Computed values

a-InGaZnO$_{4}$, 10 O atoms (those within 4 Å of the defect) at an O vacancy (charge +2; the missing O was bonded to 1 Ga and 2 Zn; nearest metals Zn at 2.3 Å, Zn at 3.0 Å, Ga at 3.4 Å, Zn at 3.5 Å and Ga at 3.6 Å)
functional: DFT (r2SCAN)
remark: not checked against measurements; a learned potential made the glass; includes a lasting rearrangement of the glass; without the cell's charged background, about 0.2 eV higher per unit of positive charge
site-averaged initial-state O 1s CLBE shift relative to the same sites without the defect: 0.02 eV